With LAK on r2SCAN geometries, we obtain for an O atom (bonded to 1 In, 1 Ga and 1 Zn; 2.90 Å from the defect) at an O vacancy holding one H (charge +1; as H on metal; the missing O was bonded to 2 In, 1 Ga and 1 Zn; nearest metals Ga at 2.0 Å, In at 2.0 Å, In at 2.5 Å, Zn at 2.8 Å and Zn at 3.5 Å) in underdense amorphous InGaZnO₄ of density 4.75 g/cm³ (remark: such values missed their lab check; a learned potential made the glass) a C_Q(¹⁷O) of 6.05 MHz.
With HSE06 ΔSCF on r2SCAN+rVV10 geometries, we obtain for an O atom (in C4H11O3Si; bonded to C and Si; accepting an H bond from O) of the adsorbed product of the step O-Si(OEt)3* + H2O → O-Si(OH)(OEt)2* + EtOH (earlier: Si(OEt)4 binds at O-H and loses OEt as EtOH) on OH-terminated amorphous SiO₂ (4.1 OH nm⁻²) (surface coverage 0.69 nm⁻²) (remark: not checked against measurements; one small patch, and a learned potential made the glass; the surface is metastable, as it has a lower form; the product may have lower forms) an O 1s core-level shift (CLS) referenced to O bonded to C and Si in gas-phase tetraethoxysilane of 0.53 eV.